Simulation summary

## Al3Sc (Pm-3m), Si migration by the vacancy mechanism, on Al's site, paired with a vacancy of Al
r2SCAN results
Bader atomic charge of silicon in the transition-state configuration: -1.64 e
magnetic moment of Si at the transition state: 0.0 μB
relaxation volume ΔV_rel at the transition state: -1.2 Å³
shortest Si–Sc separation in the transition-state geometry: 2.77 angstrom
shortest Si–Al separation in the transition-state geometry: 2.79 angstrom